Computed values

At the PBEsol level, SnGe (space group R3m) (under biaxial strain of +1% in the (0001) plane) shows a strain normal to the (0001) plane of -0.631 %.